Computed values

P63/mmc Os(0001) on Pmn21 Cu2MgSiS4(010) by r²SCAN+rVV10 (remark: this method failed a lab check: work of separation) → work of separation (WoS) 1.60 J m⁻²
TiSi₂(021) [Cmcm] on KDyS₂(0001) by r²SCAN+rVV10 with HSE06 band edges (remark: this method failed a lab check: a barrier's change between two metals on one substrate; 4f levels left out) → n-type SBH 2.91 eV, p-type SBH 0.251 eV
tetragonal ZrIn₃ (I4/mmm, tetragonal) by DFT-r2SCAN → net magnetization 0.0 μB per atom
amorphous Ta0.6Zn0.4O1.9 on GaN by r²SCAN with hybrid band edges (remark: a learned potential made the glass) → valence band lineup (semiconductor measured from the insulator) 1.17 eV
hexagonal CdS(101̄0) on a La₂O₂Te(101) substrate, fit 2 by r²SCAN+rVV10 → work of separation (WoS) 0.693 J m⁻², d_min (film–substrate) 2.31 angstrom, potential step due to the interface dipole 2.36 eV
Fm-3m PbTe(110) on F-43m CdTe(110), fit 2 by r²SCAN+rVV10 with HSE06 band edges → valence band lineup (film measured from the substrate) 0.296 eV, conduction band lineup (film measured from the substrate) -0.610 eV; vs lab value: the interface of PbTe with CdTe: valence band offset = 0.135 eV (in size, (111) face, PbTe on CdTe(111)B, photoemission), conduction band offset = 1.145 eV (in size, (111) face, PbTe on CdTe(111)B, photoemission)
InAlAs₂(110) with a TaC overlayer by DFT-r2SCAN → specific interfacial energy 1.41 J m⁻²
BaTe(100) on a Zr₃GeO₈(001) substrate by r²SCAN+rVV10 → work of separation (WoS) 0.756 J m⁻², d_min (film–substrate) 2.81 angstrom, potential step due to the interface dipole -0.800 eV